Calculated properties

IrCo3 in Cmc21 by DFT-PBE → calculated bandgap 0.00 eV
(0001)-oriented beta-tungsten disilicide surface, film thickness 8.8 Å by PET-OMat-S (machine-learned potential) → specific surface energy 1.66 J/m^2
Si4GeC2Sn in Pm by DFT-PBEsol (remark: doubtful: the cell and its end members may not have kept one structure) → mixing energy relative to Si4Ge3Sn and Si4C3Sn in the Pm structure -29.60 meV/atom
ZnHgSTe in P3m1, (11-20) surface, 6.5 Å film by DFT-PBE → electron affinity χ 4.24 eV